Simulation summary

Q: What does HSE06 hybrid DFT give for the (100) surface of CuInS2 (Pnma) (12.8 Å film)?
A: The E<sub>surf</sub> is 0.2 J/m².

Q: What does EAM (force field) give for TaMo<sub>3</sub>(100) surface (C2/m) (4.7 Å film) (remark: doubtful)?
A: The E<sub>surf</sub> is 2.5 J/m².

Q: What does PET-MAD-S 1.6 (machine-learned potential) give for Sr<sub>2</sub>Ca(110) surface (I4/mmm) (8.7 Å film)?
A: The E<sub>surf</sub> is 0.4 J/m².

Q: What does HSE06 hybrid DFT give for SrScAs(100) surface (I4/mmm) (8.7 Å film) (remark: doubtful: it includes the strain energy of another functional's geometry)?
A: The E<sub>surf</sub> is 0.8 J/m².